Formula & Symmetry & Case & observed & Method & Remark & Electron effective mass [electron masses] \\
\hline
ZrTi3O8 & P2/m & - & - & PBEsol & doubtful & 0.86 \\
LaCN2Cl & P21/m & (001) plane strained biaxially by +1.5% & - & optB88-vdW & doubtful & 2.72 \\
LiBeAs & P4/nmm & uniaxial strain ∥ [100]: +1% & - & WC & - & 0.30 \\
paraelectric antimony sulfide iodide & - & - & - & r²SCAN+rVV10 & - & 0.37 \\
8H-carborundum & - & uniaxial strain ∥ [11-20]: -1.5% & unstrained SiC (α, wurtzite, P63mc): electron mass 0.6 m_e & PBE & - & 0.38 \\
W2SSe2Te & Cm & - & - & optB88-vdW & - & 0.52 \\
Ca2OF2 & Cmmm & constrained to the Sr2OF2 lattice & - & PBEsol & - & 0.55 \\
AsGa2BN4 & Pm & constrained to the InGa2BN4 lattice & - & optB88-vdW & - & 0.43 \\
CdZnTe2 & P-4m2 & -3% biaxial strain in the (001) plane, other dimensions held & - & PBE & - & 0.08 \\
ZrTiO4 & P2/c & +2% biaxial strain in the (010) plane & - & r2SCAN & - & 0.80 \\
germanium monophosphide & - & sheet, both in-plane lattice constants changed by +1% & - & r2SCAN & - & 0.26 \\
anosovite-type tritantalum pentanitride & - & (001) plane strained biaxially by +1.6% & - & PBEsol & - & 0.42 \\
Zn4SnSiO8 & F-43m & +1.2% shear strain between [110] and [001] & - & PBEsol & doubtful: the differences between the cells may be largely numerical noise or rounding & 0.24 \\
Sn3SiO8 & R-3 & (0001) plane strained biaxially by -0.5% & - & PBEsol & - & 0.18 \\
ZrSi3O8 & P-4m2 & -3% biaxial strain in the (001) plane & - & PBEsol & - & 0.81 \\
Sc3InAl2N6 & C2 & -2% uniaxial strain along [001] & - & r2SCAN & - & 0.49 \\
hafnium orthosilicate & Cmmm & strained +4.5% in shear between [010] and [100] & - & SCAN & - & 0.57 \\
Al8P7As & R3 & - & - & PBEsol & - & 0.18 \\
GeSi9 & Cm & uniaxial strain ∥ [010]: -1% & - & PBEsol & - & 0.26 \\
TiCoBi & F-43m & - & - & PBEsol & - & 2.04 \\
magnesium sulphide & P63mc & - & - & PBEsol & - & 0.25 \\
MgCd2PbO4 & Amm2 & - & - & PBE & - & 0.72 \\
Pb2HfTiO6 & Fm-3m & uniaxial strain ∥ [110]: +2.4% & - & LDA+U & - & 0.28 \\
tetragonal Ruddlesden-Popper Sr3Hf2O7 & - & uniaxial strain ∥ [110]: -1.2% & - & PBE & - & 0.51 \\
OsSnO & Pmn21 & (001) plane strained biaxially by +1.2% & - & PBEsol & doubtful: the gap is so narrow that the bands may be inverted & 0.69 \\
indium orthoniobate & P-4m2 & - & - & r2SCAN & - & 0.74 \\
In3ScAl2N6 & P31m & uniaxial strain ∥ [11-20]: -2.4% & - & AM05 & - & 0.19 \\
thortveitite-type magnesium diarsenate & - & uniaxial strain ∥ [100]: -2% & - & PBE & - & 0.40 \\
periclase (magnesia) & - & pressurized to 4.5 GPa & - & r2SCAN & - & 0.37 \\
TiSiC2 & P3m1 & - & - & LDA & - & 0.92 \\
Ti4PdPt3Sn4 & P-43m & +6.75% shear strain between [110] and [001] & - & PBEsol & - & 1.66 \\
MoSeTe & Imm2 & Imm2 chemical order, 65% hetero-pairs & - & BLYP & - & 0.62 \\